Computed values

* fcc Ir(111) / ~10 Å melt-quenched W2N / fcc Ir(111) junction, lowest total energy of 3 small trial structures, bottom layer first, close-packed directions parallel, both leads aligned with one another: r2SCAN (remark: a learned potential made the glass) Bader charge of interlayer W, averaged over atoms 0.96 e, Bader charge of interlayer N, averaged over atoms -1.51 e